Calculated properties

r2SCAN predicts that cubic NaBaZnSb in No. 216 has a B_0 of 26 GPa.